La4PtNiPd2 (space group Pmm2); HISS; V/N 25.2 A^3/atom
HfZr2N (space group R-3m); r²SCAN; V/N 17.9 A^3/atom